Simulation summary

Q: What does HSE06 on r2SCAN geometries give for an In atom (neighbours O at 2.10, 2.11, 2.16 and 2.17 Å; nearest metal In at 3.15 Å; 1.96 Å from the defect) with the most spin in its sphere at an O vacancy (charge +1; the missing O was bonded to 2 In and 1 Ga; nearest metals In at 1.9 Å, In at 2.0 Å, Ga at 2.1 Å, Ga at 2.9 Å and In at 3.5 Å) in amorphous InGaZnO4 with a low mass density of 5.24 g cm⁻³ (remark: not checked against measurements; a learned potential made the glass; this method's Ga and In couplings were 30 to 70% too small in two measured radicals; the isotropic part lacks core polarization; this form is never the stable one in HSE06)?
A: The isotropic ¹¹⁵In hyperfine coupling is 2588 MHz, the principal ¹¹⁵In hyperfine value (smallest in size) is 2527 MHz, the principal ¹¹⁵In hyperfine value (middle in size) is 2530 MHz and the principal ¹¹⁵In hyperfine value (largest in size) is 2709 MHz.